[r2SCAN+rVV10 with HSE06 band edges] SrGa4O7(001) [C2/c]/tin dioxide (100) [P4_2/mnm], fit 2: valence-band offset (film minus the substrate) = 0.353 eV, conduction-band offset (film minus the substrate) = 1.87 eV
[r2SCAN+rVV10 with HSE06 band edges] gallium antimonide (110) [F-43m]/Ca4P2O(001) [I4/mmm]: valence-band offset (film minus the substrate) = 1.57 eV, conduction-band offset (film minus the substrate) = 0.147 eV
[r2SCAN+rVV10 with HSE06 band edges] magnesium fluoride (100) [P4_2/mnm]/calcium oxide (100) [Fm-3m]: valence-band offset (film minus the substrate) = -5.81 eV, conduction-band offset (film minus the substrate) = -1.49 eV
[r2SCAN+rVV10 with HSE06 band edges] copper tantalum telluride (110) [P-43m]/calcium stannate (01-12) [R-3]: valence-band offset (film minus the substrate) = 2.63 eV, conduction-band offset (film minus the substrate) = -0.538 eV